{"compound": "YAP (YAlO3)", "system": "substitutional zinc impurity at the aluminum site, 1 in 8", "method": "r²SCAN", "unit cell dimension a [angstrom]": 5.396, "b lattice parameter [angstrom]": 7.389, "lattice parameter c [angstrom]": 5.190, "mean distance between the dopant and its 6 nearest neighbours [angstrom]": 2.013, "ΔV_atom/V_atom [%]": 1.659}
{"compound": "GaBAs2", "space_group": "Fmm2", "method": "r²SCAN", "unit cell dimension a [angstrom]": 7.405, "b lattice parameter [angstrom]": 14.86, "lattice parameter c [angstrom]": 10.38}
{"compound": "HfAu5Zn4", "space_group": "P4/mmm", "system": "Hg substituting for Zn (site 1 of 2), 1 in 16", "method": "r²SCAN", "unit cell dimension a [angstrom]": 3.167, "lattice parameter c [angstrom]": 16.49, "mean distance between the dopant and its 8 nearest neighbours [angstrom]": 2.882, "ΔV_atom/V_atom [%]": 1.401}
{"compound": "CdHg3STe3", "space_group": "Pmm2", "system": "substitutional silver impurity at the cadmium site, 1 in 4", "method": "r²SCAN", "unit cell dimension a [angstrom]": 4.532, "b lattice parameter [angstrom]": 4.486, "lattice parameter c [angstrom]": 12.82, "mean distance between the dopant and its 4 nearest neighbours [angstrom]": 2.679, "ΔV_atom/V_atom [%]": -0.978}
{"compound": "chalcopyrite CdGeAs2", "system": "substitutional lead impurity at the germanium site, 1 in 8", "method": "r²SCAN", "unit cell dimension a [angstrom]": 6.022, "lattice parameter c [angstrom]": 11.42, "mean distance between the dopant and its 4 nearest neighbours [angstrom]": 2.686, "ΔV_atom/V_atom [%]": 2.318}
{"compound": "Pt4S2Se3Te3", "space_group": "Pm", "method": "PBEsol", "unit cell dimension a [angstrom]": 4.939, "b lattice parameter [angstrom]": 3.833, "lattice parameter c [angstrom]": 13.23}
{"compound": "Hf2AlGe4", "space_group": "P-4m2", "method": "r²SCAN", "unit cell dimension a [angstrom]": 3.746, "lattice parameter c [angstrom]": 9.292}
{"compound": "Bi2Sb4S2Te7", "space_group": "P3m1", "system": "substitutional selenium impurity at the tellurium site (site 5 of 7), 1 in 21", "method": "r²SCAN+D3(BJ)", "remark": "doubtful: the cells may differ in a second way, such as a distortion that only some of them made, so their differences needn't come from the stated change", "unit cell dimension a [angstrom]": 4.241, "lattice parameter c [angstrom]": 30.48, "mean distance between the dopant and its 6 nearest neighbours [angstrom]": 3.114, "ΔV_atom/V_atom [%]": 0.758}
{"compound": "Mn2Ga5", "space_group": "P4/mbm", "system": "Cr substituting for Mn, 1 in 12", "method": "r²SCAN", "unit cell dimension a [angstrom]": 8.791, "lattice parameter c [angstrom]": 2.691, "mean distance between the dopant and its 12 nearest neighbours [angstrom]": 2.664, "ΔV_atom/V_atom [%]": -0.196}
{"compound": "Zr4S2Se5Te", "space_group": "P3m1", "system": "Sb substituting for Te, 1 in 4", "method": "r²SCAN+D3(BJ)", "unit cell dimension a [angstrom]": 3.764, "lattice parameter c [angstrom]": 24.77, "mean distance between the dopant and its 3 nearest neighbours [angstrom]": 2.967, "ΔV_atom/V_atom [%]": -0.408}
{"compound": "ScIn2Hf4N7", "space_group": "C2/m", "system": "substitutional lead impurity at the indium site, 1 in 4", "method": "r²SCAN", "unit cell dimension a [angstrom]": 14.19, "b lattice parameter [angstrom]": 3.238, "lattice parameter c [angstrom]": 8.030, "mean distance between the dopant and its 6 nearest neighbours [angstrom]": 2.501, "ΔV_atom/V_atom [%]": 2.994}
{"compound": "Ga7NP2As4", "space_group": "P1", "system": "substitutional selenium impurity at the arsenic site (site 4 of 4), 1 in 8", "method": "r²SCAN", "unit cell dimension a [angstrom]": 3.888, "b lattice parameter [angstrom]": 6.670, "lattice parameter c [angstrom]": 11.51, "mean distance between the dopant and its 4 nearest neighbours [angstrom]": 2.556, "ΔV_atom/V_atom [%]": 1.212}